DFT results

When Au6Si (P4/mmm) is calculated with PET-OMat-S (machine-learned potential), the frequency of the lowest Γ-point optical mode (negative values denote imaginary frequencies) is 42.81 cm-1.

We ran PBEsol+SOC on chromium monoboride (P63/mmc) and found that its electronic density of states near the Fermi level (within about 0.2 eV) is 0.685 states/eV per atom.

We ran rSCAN on V6Ga2C (P4/mmm) (remark: doubtful: it includes the strain energy of another functional's geometry) and found that its formation energy is -0.36 eV per atom.

When ordered Sc2Ni3Si0.5Ge0.5 (P-3m1) (-0.8% strain applied along the [11-20] axis) is calculated with DFT-PBEsol, the electronic density of states near the Fermi level (within about 0.4 eV) is 0.611 states/eV per atom, the strain energy per atom is 0.650 meV per atom and the σ (uniaxial, tension positive) is -1.991 GPa.

When ScTa2Ga4 (I4/mmm) ((001)-plane biaxial strain: +1.5%) is calculated with DFT-HSE06, the electronic density of states near the Fermi level (within about 0.2 eV) is 0.299 states/eV per atom, the strain energy per atom is 7.021 meV per atom and the average in-plane stress (tensile positive) is 4.253 GPa.

When TaNb2MoC4 (P-1) (P-1-ordered) is calculated with r²SCAN+SOC, the calculated band-gap energy is 0.00 eV.

When ZrCo2Sb2 (P-3m1) (at 6 GPa) is calculated with DFT-HSE06, the electronic density of states near the Fermi level (within about 0.2 eV) is 0.318 states/eV per atom.

When SnGeSSe (Pm) is calculated with r²SCAN+rVV10, the hole effective mass (harmonic mean over directions) is 0.804 m_e.